DFT results

[DFT (r2SCAN)] GaCr4GeN2 (#187): net magnetization = 0.0 μB/atom
[DFT (r2SCAN)] Mn2Pd6Au (Fmmm): net magnetization = 0.0 μB/atom
[DFT (r2SCAN)] PbZn5Ce2 (#63): net magnetization = 0.3 μB/atom
[DFT (r2SCAN)] Sn2Fe3Ge (#191): net magnetization = 1.2 μB/atom
[DFT (r2SCAN)] Ga4NbTi5 (#123): net magnetization = 0.1 μB/atom
[r2SCAN+rVV10] PuLa3Tl4S8 (#166): net magnetization = 0.0 μB/atom
[DFT (r2SCAN)] MgCo2Sn2 (Pmmn): net magnetization = 0.0 μB/atom
[DFT (r2SCAN)] Co12Sc2Si7 (#174): net magnetization = 0.0 μB/atom
[r2SCAN+U] MnCrP2O8 (#1): net magnetization = 0.0 μB/atom
[DFT (r2SCAN)] AgMg12Sc3 (#123): net magnetization = 0.0 μB/atom
[DFT (r2SCAN)] InCrRh2 (#225): net magnetization = 0.0 μB/atom
[r2SCAN+rVV10] U2MgTl2Se6 (#12): net magnetization = 0.0 μB/atom
[r2SCAN+rVV10] PaLi2Cs2S4 (#12): net magnetization = 0.0 μB/atom
[DFT (r2SCAN)] Ga5Co6Ge (#65): net magnetization = 0.0 μB/atom
[DFT (r2SCAN)] Ni4CoBa2Ge4 (#12): net magnetization = 0.0 μB/atom
[DFT (r2SCAN)] ZnCu4Ni15 (#123): net magnetization = 0.4 μB/atom